Simulation summary

| Formula | Space group | System | Functional | Remark | Energy of formation [eV] |
|---|---|---|---|---|---|
| boron subarsenide (B₆As) | - | B_As⁰ defect, 28-atom cell, As-rich | PBE+D3(BJ) | doubtful: it includes the strain energy of another functional's geometry | 4.26 |
| MoSi3C4 | P3m1 | neutral C vacancy (site 3 of 4), 32-atom cell, from the pure elements | DFT (PBE) | - | 0.90 |
| ZrTiS4 | P-3m1 | neutral H interstitial, 24-atom cell, from the pure elements | PBE+D3(BJ) | - | 0.10 |
| Hf3TaSe7Te | P3m1 | neutral Se vacancy (site 5 of 7), 36-atom cell, from the pure elements | rVV10 | - | 3.57 |
| AlSb (aluminum antimonide) | I-4m2 | Sb_Al⁰ defect, under +1.6% of biaxial strain in the (001) plane, 54-atom cell, Al-rich | DFT (PBE) | doubtful: it includes the strain energy of another functional's geometry | 2.04 |
| ordered CdS₀.₅Se₀.₅ | P3m1 | S_Se⁰ defect (site 2 of 2), 32-atom cell, from the pure elements | SevenNet-l3i5 (machine-learned potential) | - | -0.05 |
| HgFeAl4S8 | F-43m | neutral S vacancy (next to 3 Al and 1 Hg), 28-atom cell, from the pure elements | MACE-MPA-0 (machine-learned potential) | - | 1.39 |
| ordered W₀.₅Mo₀.₅S₂ | P-6m2 | V_S⁰ defect (next to 3 W), under +2.25% of biaxial strain in the (0001) plane, 24-atom cell, from the pure elements | MACE-MPA-0+D3(BJ) (machine-learned potential) | - | 3.59 |
| ordered RuGe₀.₂₅Si₀.₇₅ | R3 | V_Ge⁰ defect, 32-atom cell, from the pure elements | r2SCAN meta-GGA | doubtful: it includes the strain energy of another functional's geometry | 2.49 |
| ZrSSe | P-6m2 | neutral S vacancy, 24-atom cell, from the pure elements | DFT-LDA | doubtful: it includes the strain energy of another functional's geometry | 1.76 |
| NbW₂MoSe₈ (niobium tungsten molybdenum selenide) | Pmm2 | V_Se⁰ defect (site 1 of 4), 24-atom cell, from the pure elements | rSCAN | doubtful: it includes the strain energy of another functional's geometry | 3.23 |
| Na7Al3O8 | P-1 | neutral Al vacancy (site 1 of 3), 36-atom cell, from the pure elements | r²SCAN+rVV10 | doubtful: it includes the strain energy of another functional's geometry | 12.37 |